Calculated properties

Within TASK, an Se atom taking the place of an N dangling-bond atom backed by two Si and one Al, near the interface of Si3N4 deposited on polar-face Al0.25Ga0.75N (1.1 Å deep in a-Si3N4 beyond interface no. 1 (metal-polar Al0.25Ga0.75N(0001))) (remark: one site in one model; shallow levels aren't counted; the defect moves or rebonds away from this site; the carrier is trapped on other atoms nearby) is found to have a stable charge with the Fermi level at the VBM of Al0.25Ga0.75N of 2 e and a stable charge with the Fermi level at the CBM of Al0.25Ga0.75N of 0.00 e.